Simulation summary

At the PBE+D3(BJ) level, γ-lithium aluminate (001) (4.7 Å film) shows a calculated lowest direct band-gap energy E_dir of 3.499 eV.
According to PBE, Mo3TiCN3 in P3m1, no. 156 has a mean density of states in a window of roughly ±0.4 eV centred on EF of 0.332 states/eV per atom.
According to r2SCAN+rVV10, Al substituting for Cr in HfZrCrN3 in P3m1 (1 in 6) has a mean density of states in a window of roughly ±0.4 eV centred on EF of 0.262 states/eV per atom, a spin polarization P close to the Fermi level of -2.83 % and a maximum site-projected spin moment of 2.170 μ_B.
At the LDA level, a (100) surface slab of MnP (manganese phosphide) (about 8 Å thick, with B for the outermost P) shows a mean density of states in a window of roughly ±0.2 eV centred on EF of 0.690 states/eV per atom, a spin polarization P close to the Fermi level of -35.49 % and a maximum site-projected spin moment of 2.328 μ_B.
At the PBE+D3(BJ) level, a two-dimensional (2D) nanosheet of ordered Hf0.5Zr0.5Se2 in P21/m, no. 11 (1 layer) shows an energy of cleavage of 0.45 J m⁻².
According to PBE, the (010) surface of Ti3WCN in Imm2 (4.3 Å film) has an avg. NN distance rNN of 2.059 Å, a film thickness (nucleus to nucleus) of 2.539 Å and a minimum interatomic distance of 2.020 Å.
According to PBEsol, the (11-20) surface of layered LiMoO2 in R-3m (8.3 Å film) has a WF of 3.27 eV.
At the PBEsol level, substitutional Ge on the N site (site 3 of 3) in ordered Sc0.8Al0.2N in Immm, no. 71 (20% Ge) shows a unit-cell edge length a of 3.283 Å, a b-axis length of 4.437 Å, a lattice parameter c of 17.47 Å, a mean dopant-site bond length (CN = 6) of 2.730 Å and a volume change per atom of 19.17 %.